Computed values

crystal; case; functional; remark; Ga 2p binding energy relative to the average for gallium in the defect-free film [eV]
underdense amorphous InGaZnO4 of density 5.24 g/cm³; "Ga atom (neighbours O at 1.83, 1.86 and 1.96 Å; H at 1.55 Å; nearest metal Ga at 3.06 Å; 1.55 Å from the defect) at an O vacancy holding one H (charge -1; as H on metal; the missing O was bonded to 2 Ga and 1 Zn; nearest metals Ga at 2.0 Å, Ga at 2.2 Å, In at 2.6 Å, Zn at 2.6 Å and Ga at 3.3 Å)"; LAK ΔSCF on r2SCAN geometries; "not checked against measurements; a learned potential made the glass; it may ionize in a larger cell; metals trap two of the electrons, and in HSE06 such forms are almost never as stable as charge +1; without the cell's charged background, about 0.2 eV higher per unit of positive charge"; -0.36